| crystal | symmetry | system | method | remark | result |
|---|---|---|---|---|---|
| trigonal Hf2Au4Cd3 | P-3m1 | - | HSEsol | - | calculated E_gap 0.00 eV |
| tetragonal FePdNi6 | P4/mmm | - | HSE | - | total magnetic moment per atom 1.07 μB/atom |
| tetragonal K4OBr2 | I4/mmm | +2% uniaxial strain along [110] | HSE06@PBE | - | calculated direct band gap 2.482 eV |
| Fe7Si | I4/mmm | - | HSE | - | total magnetic moment per atom 2.32 μB/atom |
| hexagonal YAgPb | P63/mmc | - | GGA-PBEsol | - | single-crystal elastic constant C33 76.57 GPa; single-crystal elastic constant C44 37.66 GPa; polycrystalline Poisson's ratio ν (Hill average) 0.291; longitudinal acoustic velocity (polycrystalline average) 3.536 km/s; vt (polycrystal) 1.918 km/s; elastic Debye temperature θD 221.4 K |
| orthorhombic ZnAl2O4 | Cmcm | - | HSE | - | calculated E_gap 5.43 eV |
| tetragonal Pb4ZnSeTe4 | I4/mmm | - | WC | - | formation energy -0.31 eV/atom |
| Hf2IrSi2 | C2/m | - | rMGGAC | - | density of states within about 0.2 eV of the Fermi energy 0.409 states/eV per atom |
| monoclinic YPtSiGe | Cm | - | SCAN+rVV10 | doubtful: it includes the strain energy of another functional's geometry | energy difference ΔE with respect to the C2/m ordered configuration 4.116 meV/atom |
| monoclinic Ge4SeTe3 | Pm | at 2 GPa | r²SCAN | - | calculated E_gap 0.36 eV |
| wolframite InTaO4 | - | -3% uniaxial strain along [100], other dimensions held | GGA-PBEsol | - | calculated direct band gap 3.951 eV |
| triclinic SrAsP2 | P-1 | on the lattice of BaAsP2 | PET-OMAD-S (machine-learned potential) | - | bulk modulus B 28 GPa |
| orthorhombic Na3PuO4 | Fmmm | +2.4% biaxial strain in the (001) plane | GGA-PBEsol | - | highest spin moment of any atom 2.629 μ_B; strain energy Es 5.839 meV/atom; mean in-plane stress σ∥ (positive = tensile) 2.905 GPa |
| monoclinic Ir4Mn | C2/m | - | vdW-DF-C09 | - | density of states within about 0.4 eV of the Fermi energy 0.952 states/eV per atom; highest spin moment of any atom 2.071 μ_B |
| monoclinic SbGaCl6 | C2 | - | r²SCAN | doubtful: it includes the strain energy of another functional's geometry | formation energy -1.10 eV/atom |
| Sn2Se3Te | R3m | - | rVV10 | - | formation energy -0.11 eV/atom |
| cubic CsRbNaYCl6 | F-43m | - | HSE | - | calculated E_gap 6.51 eV |
| trigonal Ti3Ta3C4 | P3m1 | - | GGA-PBEsol | - | density of states within about 0.2 eV of the Fermi energy 0.619 states/eV per atom |
| cubic SrNbF6 | Fm-3m | -1.2% uniaxial strain along [110] | r²SCAN | - | optical reflectivity at a wavelength of 589 nm 2.752 %; index of refraction n for 589 nm light 1.398; imaginary refractive index (589 nm) 0.002; index of refraction n for 193 nm light 1.727; imaginary refractive index (193 nm) 0.005 |
| BaSrScRuO6 | F-43m | - | SevenNet-0 (machine-learned potential) | not the ground state | bulk modulus B 143 GPa |
| hexagonal CoNiPd2 | P-6m2 | - | GGA-PBEsol | - | formation energy 0.10 eV/atom |
| hexagonal NpBr3 | P63/m | +0.8% biaxial strain in the (0001) plane | GGA-PBEsol | - | highest spin moment of any atom 3.775 μ_B; strain energy Es 0.379 meV/atom; mean in-plane stress σ∥ (positive = tensile) 0.263 GPa |
| cubic TiCu5 | F-43m | +1.5% uniaxial strain along [110] | r²SCAN | - | density of states within about 0.2 eV of the Fermi energy 0.668 states/eV per atom; strain energy Es 1.655 meV/atom; uniaxial tensile stress (negative in compression) 2.744 GPa |
| CaAs | P-62m | -1% uniaxial strain along [0001] | r²SCAN | - | mean strain normal to the load axis 0.174 % |
| monoclinic Zn2Si2P3Sb | C2 | on the lattice of Zn2Si2As3Sb | HSE | - | calculated E_gap 1.60 eV |
| cubic ErNiSb | F-43m | on the lattice of ErNiBi | GGA-PBEsol | - | average nearest-neighbour interatomic distance 2.766 Å; mean bond length between the Sb site and its 4 nearest neighbours 2.766 Å |
| trigonal Cu2Ag7 | P-31m | at 12 GPa | r²SCAN | - | density of states within about 0.2 eV of the Fermi energy 0.217 states/eV per atom |
| orthorhombic KRhGeS4 | Imma | - | r²SCAN | - | strong optical absorption onset E_onset at 10 μm⁻¹ 1.774 eV; optical reflectivity at a wavelength of 589 nm 36.24 %; index of refraction n for 589 nm light 3.800; imaginary refractive index (589 nm) 0.894; index of refraction n for 193 nm light 1.727; imaginary refractive index (193 nm) 1.771 |
| orthorhombic Hf2CoPd3Ge3 | Amm2 | - | GGA-PBEsol | - | density of states within about 0.2 eV of the Fermi energy 0.583 states/eV per atom |
| Na5AgAs2 | R-3m | - | PET-OMat-S+D3(BJ) (machine-learned potential) | - | volume per atom 22.6 Å³/atom |
| orthorhombic TaNb2Cr2N5 | Imm2 | - | HISS | - | calculated E_gap 0.00 eV |
| cubic Ga4As3P | P-43m | - | GFN1-xTB (tight binding) | - | GH 28.94 GPa; Hill-averaged Young's modulus 74.86 GPa; single-crystal elastic constant C11 88.62 GPa; single-crystal elastic constant C12 46.22 GPa; single-crystal elastic constant C44 35.65 GPa; polycrystalline Poisson's ratio ν (Hill average) 0.293 |